Simulation summary

[r²SCAN] Cs2PdHgBr6 in I4/mmm, -1% uniaxial strain along [100]: E_strain = 0.219 meV atom⁻¹, σ (uniaxial, tension positive) = -0.178 GPa
[AM05] trigonal ordered Ga₀.₅In₀.₅As₀.₇₅Sb₀.₂₅ in P3m1: formation energy from the elements = -0.19 eV per atom